Computed values

C11b molybdenum digermanide by WC -> average DOS within approximately ±0.2 eV of the Fermi level 0.234 states/eV per atom, average Fermi velocity 3.890 10⁵ m/s
Cu2In3PdY3 (P-62m, No. 189) by PBEsol -> volume 20.7 Å³/atom